DFT results

crystal; symmetry; system; theory; remark; result
c-BN; -; magnesium interstitial; r2SCAN; -; "Bader charge of the Mg atom (defect charge +2) 1.66 e; Bader charge of the Mg atom (defect charge +1) 1.66 e; Bader charge of the Mg atom (defect charge 0) 1.67 e"
bixbyite In2O3; -; phosphorus replacing oxygen, q = +1; r2SCAN; such values missed their lab check, which had only other elements; "initial-state In 3d binding-energy shift from the perfect crystal (one atom 3.5 Å from the defect's centre) 0.23 eV; initial-state In 3d binding-energy shift from the perfect crystal (one atom 4.2 Å from the defect's centre) 0.70 eV"
La/Ta co-substituted Pca2₁ ZrO2 (La on 12.5% of cation sites, Ta on 12.5% of cation sites); -; 0 GPa, Zr24La4Ta4O64 quasirandom supercell, single configuration, single domain, 1-axis on the long axis, 3-axis on the polarization vector as defined from cubic fluorite; r2SCAN; "not checked against measurements; the polar phase is strongly distorted; functionals disagree widely"; piezoelectric constant d33,f of a clamped film (along c) -9.56 pm/V
Ru (0001), bare; -; full inhibitor layer of diethyl disulfide (bound by Et2S2 → 2 C2H5S*), lateral cell area 1.57 nm², 2.5 molecules per square nanometre; rev-vdW-DF2//r2SCAN+rVV10; r2SCAN+rVV10 missed its lab check on layers' densities and losses; "mean reaction energy per molecule -4.46 eV; reaction energy of putting back the most weakly held molecule -3.98 eV"
SiC; P63mc; 4H, relaxed (pure) shear in the (0001)[1-100] system; r2SCAN; -; "distance between the Si-C neighbours that the load stretches most (at 0% shear strain) 1.888 Å; distance between the Si-C neighbours that the load stretches most (at 1.4% shear strain) 1.888 Å; distance between the Si-C neighbours that the load stretches most (at 3.5% shear strain) 1.889 Å; distance between the Si-C neighbours that the load stretches most (at 7% shear strain) 1.893 Å; distance between the Si-C neighbours that the load stretches most (at 10.5% shear strain) 1.901 Å; distance between the Si-C neighbours that the load stretches most (at 14% shear strain) 1.912 Å"
amorphous indium zinc oxide (1:1 In:Zn) with one O replaced by N; -; -; HSE06; "a learned potential made the glass; not checked against measurements, and a related check on crystals missed"; "standard deviation over sites of the reaction energy of filling the O vacancy (from ½N2, charge 0 when empty and -1 when filled, Fermi level at the conduction band minimum) 0.34 eV; standard deviation over sites of the reaction energy of filling the O vacancy (from ½N2, charge +2 when empty and -1 when filled, Fermi level at the conduction band minimum) 0.57 eV"
Ir(111) with one fcc-bound O atom per four top-layer Ir atoms (2×2 periodicity); -; reacted W(CO)6 (split into C4O4W (on Ir and O) and 2 × CO (on Ir)), at a coverage of 0.98/nm²; r2SCAN on r2SCAN+rVV10 geometries; other products may be lower; work function with the adsorbate 5.94 eV
bare Ru(0001) versus amorphous SiO2 with 4.1 OH per nm²; -; "initial uptake of dicarbonyl(cyclopentadienyl)(ethyl)ruthenium after the inhibitor acetylacetone (enol) (100 Pa; a full layer wherever it stays), precursor at 10 Pa"; transition-state theory on optB88-vdW//r2SCAN+rVV10 (no better than guessing on published processes); "r2SCAN+rVV10 missed its lab check on sticking probabilities; first steps on ideal surfaces, not a film's selectivity; one patch of a glass that a learned potential made; the slab has a lower form; this approach missed its lab check on selectivity; uptake on Ru(0001) may be too high; uptake on SiO2 is rough"; "log10 of the uptake rate on Ru(0001) over that on SiO2 (150 °C) -6.6; log10 of the uptake rate on Ru(0001) over that on SiO2 (250 °C) -5.7; log10 of the uptake rate on Ru(0001) over that on SiO2 (350 °C) -5.1"
amorphous oxide with a metal composition of In:Ga:Zn = 2:1:1; -; "O atom (bonded to 1 In and 3 Zn; to 1 In and 4 Zn without the defect; 3.08 Å from the defect) at an O vacancy holding one H (charge -1; as H on metal; the missing O was bonded to 2 In and 1 Ga; nearest metals In at 1.9 Å, Ga at 2.1 Å, In at 2.3 Å, Zn at 2.7 Å and Zn at 3.2 Å)"; HSE06 on r2SCAN geometries; "such values missed their lab check; a learned potential made the glass; it may ionize in a larger cell; metals trap two of the electrons, and in HSE06 such forms are almost never as stable as charge +1"; quadrupole coupling C_Q of ¹⁷O 1.80 MHz
gas-phase dissociative ionization e⁻ + ScCl2(NEtMe) → ScCl(NEtMe)⁺ + Cl + 2 e⁻; -; -; B2GP-PLYP-D3(BJ)//ωB97X-D3(BJ); not checked against measurements; thermochemical threshold energy at 0 K 11.07 eV
surface vacancy in fcc Cu(100); -; bulk-truncated surface; RPBE; not checked against measurements; formation energy (against the bulk) 0.47 eV
indium-doped wurtzite GaN (33.3% of cation sites); -; (0001) layer under equibiaxial strain of +2%, one Ga32In16N48 special quasi-random cell, domain-wall-free polarity inversion through the h-BN-like layered structure; PBEsol; "the same calculation in r2SCAN+rVV10 missed its lab check; real films switch at far lower fields"; "intrinsic coercive field from the path's steepest slope (forward) 32.3 MV/cm; intrinsic coercive field from the path's steepest slope (backward) 32.7 MV/cm"